First-principles data

compound	system	functional	d(Si–I) for the bond formed by the reaction [Å]	Si-I MBO (bond formed on reaction)
product complex of the vapor-phase ligand redistribution TaHI<sub>4</sub> + SiH<sub>4</sub> → TaH<sub>2</sub>I<sub>3</sub> + SiH<sub>3</sub>I	singlet	ωB97X-D3(BJ)	2.45	1.02